First-principles data

| Compound | System | Functional | Remark | Result |
|---|---|---|---|---|
| surface-bound Rh(CH3C(O)CHC(CH2)O)(CO)2 on rhodium (100) | - | rev-vdW-DF2 | this method missed its lab check | formation energy (against Rh(s), CH4(g), H2O(g) and H2(g)) 6.02 eV |
| interstitially incorporated C close to where the SiO2 film meets the 4H-SiC(11-20) substrate | 4.6 Å into the amorphous SiO2 from interface 2, bonded to 1 O + 1 Si at charge +2, bonded to 1 O + 2 Si at charge -2, Fermi level at the VBM of 4H-SiC, against graphite | r²SCAN | one site in one model; not converged with the cell's size; not checked against measurements | formation energy (charge -1) 6.84 eV; formation energy (charge -2) 10.01 eV |
| Al(CH3CH(CH2)CH3)(acac) adsorbed on Al-terminated NiAl(100) | acac: acetylacetonate | r2SCAN+rVV10//rev-vdW-DF2 | the same calculation in rev-vdW-DF2 missed its lab check | formation energy (against Al(s), CH4(g), H2O(g) and H2(g)) 3.57 eV |
| Hf(cyclo[CCHCHCHCH])(CH3)2Cp adsorbed on Hf/N-terminated HfN(100) | - | r2SCAN+rVV10//rev-vdW-DF2 | the same calculation in rev-vdW-DF2 missed its lab check | formation energy (against Hf(s), CH4(g) and H2(g)) 9.15 eV |